As1 Ge1 Te3 (space group No. 162) / r2SCAN+rVV10 / bulk-to-shear modulus ratio 1.93 / speed of longitudinal sound waves 2.86 km/s / transverse sound velocity 1.58 km/s / vm 1.76 km/s / Debye temperature (ΘD) 168 K / κph,min 0.34 W/(m K)
Ca2 La1 S4 Y1 (space group No. 10) / r2SCAN meta-GGA / worst-axis ρ0λ 26.4 ×10⁻¹⁶ Ω m²